{"formula": "ZrTiSiGe", "sg": "Pm, No. 6", "case": "1/1 superlattice", "xc": "DFT-PBE", "average nearest-neighbor distance around Si (CN = 9) [angstrom]": 2.695, "average nearest-neighbor distance around Ge (CN = 9) [angstrom]": 2.703}